Simulation summary

Within HSE06@PBE, In3P2As in P3m1 is found to have a calculated direct gap Eg,dir of 1.057 eV.

GaAl2P2As in P3m1 was studied in GGA-PBEsol, where its formation enthalpy equals -0.46 eV atom⁻¹.

Within MACE-MPA-0 (machine-learned potential), alpha-gallium phosphate is found to have a formation enthalpy of -2.30 eV atom⁻¹. Measurements on it find a formation enthalpy of -1413 kJ/mol, or -2.441 eV/atom (trigonal).

The neutral point defect V(Cu) (7-fold site) in Cu3Se2 in Cm (Cu-rich limit, 30-atom supercell) was studied in MACE-MPA-0 (machine-learned potential), where its E_f equals 0.46 eV.